Calculated properties

Task: estimate the r²SCAN molecular dynamics result for one impact of a neutral 25 eV Kr atom on bare α-quartz SiO2(0001), closed by siloxane bridges (incident along the normal, aimed at a point 0.1 Å from the highest Si atom, on a line that passes 1.57 Å from O at the top and 1.51 Å from O 0.1 Å below the top, slab at 0 K, depths below the host's highest atom, negative above it) (remark: one trajectory, not a mean).
Answer: instantaneous penetration depth of the projectile at 1.3 fs -3.25 Å, instantaneous penetration depth of the projectile at 9.8 fs -2.60 Å, instantaneous penetration depth of the projectile at 18.4 fs -1.96 Å, instantaneous penetration depth of the projectile at 29.1 fs -1.24 Å, instantaneous penetration depth of the projectile at 35 fs -0.95 Å and instantaneous penetration depth of the projectile at 64.9 fs -0.74 Å